Calculated properties

Ag4Cu3 (space group R-3m), neutral Cu vacancy defect (Vac_Cu) (next to 3 Ag and 9 Cu), calculated in a cell of 28 atoms by DFT (PBEsol) → density of states within about 0.4 eV of the Fermi level 0.283 states/eV per atom
Cr6GaGe (space group Pm-3) by WC → density of states within about 0.4 eV of the Fermi level 0.717 states/eV per atom
Sc4CuC2Sb (space group P-6m2), Ge-on-Sb substitution (Ge_Sb), site fraction 1/4 by r2SCAN+rVV10 (remark: doubtful: the cells may differ in a second way, such as a distortion that only some of them made, so their differences needn't come from the stated change) → density of states within about 0.4 eV of the Fermi level 0.462 states/eV per atom
TiNb2 (space group I4/mmm), Zr-on-Ti substitution (Zr_Ti), site fraction 1/9 by r2SCAN+SOC → density of states within about 0.4 eV of the Fermi level 1.496 states/eV per atom
Sc6Zn5Si (space group Cmmm), neutral Sc vacancy defect (Vac_Sc) (8-fold site), calculated in a cell of 36 atoms by r2SCAN+rVV10 → density of states within about 0.4 eV of the Fermi level 0.674 states/eV per atom
Ba3Zn2Sn2 (space group C2/m), Al-on-Zn substitution (Al_Zn), site fraction 1/8 by HSE06 hybrid DFT → density of states within about 0.4 eV of the Fermi level 0.445 states/eV per atom
Sr2AgZn4Ga3 (space group C222) by AM05 → density of states within about 0.4 eV of the Fermi level 0.421 states/eV per atom
NbW3Co4Ge4 (space group Pm) by DFT-LDA → density of states within about 0.4 eV of the Fermi level 0.700 states/eV per atom
6R-TaSe2 (space group R3m), P substituting for Se (site 4 of 4), 6.25% P by HSE06+D3(BJ) (remark: doubtful: the cells may differ in a second way, such as a distortion that only some of them made, so their differences needn't come from the stated change) → density of states within about 0.4 eV of the Fermi level 0.381 states/eV per atom
AgAu2Sn (space group Cmc21) by r2SCAN+SOC → density of states within about 0.4 eV of the Fermi level 0.355 states/eV per atom
Zr2Si (space group I4/mcm) by HSE06 hybrid DFT → density of states within about 0.4 eV of the Fermi level 0.402 states/eV per atom
Nb4Co3Ni5 (space group Amm2) by r2SCAN meta-GGA → density of states within about 0.4 eV of the Fermi level 1.222 states/eV per atom, spin polarisation near the Fermi level -2.27 %, largest spin moment on one atom 1.417 μB
InAu2Sb (space group P-6m2), neutral Sb-on-In antisite (Sb_In), calculated in a cell of 32 atoms by DFT (PBEsol) → density of states within about 0.4 eV of the Fermi level 0.400 states/eV per atom
Li2HgHF6 (space group C2/m), neutral Li vacancy defect (Vac_Li), calculated in a cell of 30 atoms by HSE06 hybrid DFT → density of states within about 0.4 eV of the Fermi level 0.219 states/eV per atom
Pd3NiCu2 (space group P4/mmm), neutral N interstitial, 24-atom cell by r2SCAN meta-GGA → density of states within about 0.4 eV of the Fermi level 0.639 states/eV per atom, spin polarisation near the Fermi level -29.19 %, net spin moment of the cell 2.735 μB, largest spin moment on one atom 0.989 μB
In3Ga2Te5 (space group C2/m), neutral Te-on-Ga antisite, 30-atom cell by DFT-LDA → density of states within about 0.4 eV of the Fermi level 0.434 states/eV per atom
CoNiCu2 (space group R3m), neutral Cu-on-Ni antisite (Cu_Ni), calculated in a cell of 36 atoms by SOGGA → density of states within about 0.4 eV of the Fermi level 0.870 states/eV per atom, spin polarisation near the Fermi level -56.85 %, net spin moment of the cell 18.67 μB, largest spin moment on one atom 1.617 μB
Ti2Co3Sn2 (space group R3m), Ni-on-Co substitution (Ni_Co) (site 3 of 3), site fraction 1/12 by r2SCAN meta-GGA → density of states within about 0.4 eV of the Fermi level 0.506 states/eV per atom, spin polarisation near the Fermi level 34.01 %, net spin moment of the cell 5.016 μB, largest spin moment on one atom 1.231 μB
CoPt5 (space group Amm2) by r2SCAN meta-GGA → density of states within about 0.4 eV of the Fermi level 1.044 states/eV per atom, spin polarisation near the Fermi level -24.08 %, largest spin moment on one atom 2.293 μB
TaW4Ir5 (space group P4/mmm) by r2SCAN+SOC → density of states within about 0.4 eV of the Fermi level 0.504 states/eV per atom
MnAl (space group P4/mmm), Pb-on-Al substitution (Pb_Al), site fraction 1/16 by r2SCAN meta-GGA → density of states within about 0.4 eV of the Fermi level 0.506 states/eV per atom, spin polarisation near the Fermi level -39.26 %, net spin moment of the cell 41.3 μB, largest spin moment on one atom 2.726 μB
SrZn2GeSi (space group I4mm) by optB88-vdW → density of states within about 0.4 eV of the Fermi level 0.214 states/eV per atom
ZrNi3Zn2 (space group P-3m1), In-on-Zn substitution (In_Zn) (next to 8 Ni), In doping level: 25% by HSE06 hybrid DFT → density of states within about 0.4 eV of the Fermi level 0.444 states/eV per atom
Rh6PtGa (space group C2/m), neutral Pt vacancy defect (Vac_Pt), calculated in a cell of 32 atoms by r2SCAN+D3(BJ)-ATM → density of states within about 0.4 eV of the Fermi level 1.109 states/eV per atom